First-principles data

pair of neutral Fe and Pb atoms in vacuum, lowest-energy spin-unrestricted solution found by scalar-relativistic r2SCAN => net number of unpaired spins (0.8 Å apart) 2, net number of unpaired spins (0.9 Å apart) 2, net number of unpaired spins (1 Å apart) 2, net number of unpaired spins (1.1 Å apart) 4
an isolated pair of neutral S and Ba atoms, lowest electronic state found, spin-unrestricted by scalar-relativistic ωB97M-V (remark: unlike r2SCAN's) => net number of unpaired spins (1.3 Å apart) 0.00
an isolated pair of neutral Ge and Mo atoms, lowest electronic state found, spin-unrestricted by scalar-relativistic r2SCAN (remark: spin-contaminated, so the true ground state's may differ) => net number of unpaired spins (2 Å apart) 4, net number of unpaired spins (2.2 Å apart) 4
an isolated pair of neutral Na and Ir atoms, lowest electronic state found, spin-unrestricted by scalar-relativistic r2SCAN => net number of unpaired spins (0.25 Å apart) 0.00, net number of unpaired spins (0.3 Å apart) 0.00, net number of unpaired spins (0.35 Å apart) 0.00, net number of unpaired spins (0.4 Å apart) 0.00, net number of unpaired spins (0.45 Å apart) 0.00, net number of unpaired spins (0.5 Å apart) 0.00